Calculations on LaAgCdP₂ (space group P3m1, trigonal) (gap: HSE06, wavelength: 589, thickness: 500) with r2SCAN with independent particles and HSE06's gap, at long wavelengths yield a long-wave refractive index by independent particles of 3.56 and a long-wave birefringence by independent particles of 0.043.
Calculations on chalcopyrite BeSnAs₂ (gap: HSE06, wavelength: 1550, thickness: 500) with r2SCAN with independent particles and HSE06's gap, at long wavelengths yield a long-wave refractive index by independent particles of 3.30 and a long-wave birefringence by independent particles of 0.151.